Computed values

Formula, Symmetry, Case, Functional, Remark, Anisotropic component (A∥ − A_iso)/2 of the ⁹¹Zr hyperfine tensor [MHz]
monoclinic zirconia, #14, "aluminum–hydrogen defect pair (Al(Zr)–Hᵢ), charge +1, spin 1/2, about C1 symmetry, nucleus: Zr with 7 O at 2.02 to 2.33 Å, 2.14 Å from the atom with the most spin", HSE06, "a lower, rearranged state exists; the isotropic part lacks core polarization", -0.55
ordered Hf₀.₅Zr₀.₅O₂, #7, "tungsten on the hafnium site, polar orthorhombic phase, Hf and Zr in alternate (001) planes, charge -2, spin 1, about C1 symmetry, nucleus: Zr with 7 O at 2.06 to 2.33 Å and 1 W at 2.87 Å, 2.87 Å from the atom with the most spin", r2SCAN on HSE06 geometries, hardly checked against measurements for such a metal; this charge is never the stable one; the isotropic part lacks core polarization; in a test radical the isotropic part was over 25% off the all-electron value, 1.36